First-principles data

Compound  Symmetry  Method  N(EF) [per eV per atom]
Zr3Ag  Pm-3n  r2SCAN  1.26